At the MACE-MPA-0 (machine-learned potential) level, Sr3Cd2O5 in Immm shows a compression modulus of 78 GPa. According to MACE-MPA-0 (machine-learned potential), monoclinic ZrBaGeO₅ in No. 15 has a compression modulus of 104 GPa. At the SevenNet-l3i5 (machine-learned potential) level, cubic Ta₄Li₃RbO₁₂ in No. 204 shows a compression modulus of 120 GPa. According to r²SCAN, tetragonal GePb₄C₄Sn in No. 82 has a compression modulus of 84 GPa. At the r²SCAN level, trigonal CdYCsCl₆ in No. 149 shows a compression modulus of 15 GPa. According to MACE-MPA-0 (machine-learned potential), tetragonal TiPb₄Ba₂O₈ in No. 139 has a compression modulus of 85 GPa. At the EAM (force field) level, rhombohedral Pt₃Al₃Ti₂ in No. 166 shows a compression modulus of 131 GPa. At the SevenNet-0 (machine-learned potential) level, monoclinic Zn₂Al₂Au₂Sc₃ in No. 8 shows a compression modulus of 90 GPa. At the BEEF-vdW level, cubic RhMnZrGe in No. 216 shows a compression modulus of 178 GPa. At the MACE-MPA-0 (machine-learned potential) level, tetragonal In₂Cu₂Ni₂TiHf in No. 82 shows a compression modulus of 92 GPa. At the SevenNet-0 (machine-learned potential) level, trigonal Hf₄Sb₂AsP in No. 164 shows a compression modulus of 107 GPa. At the SevenNet-0 (machine-learned potential) level, Ti2Ru2Co2ZnAl in P-4m2 shows a compression modulus of 202 GPa.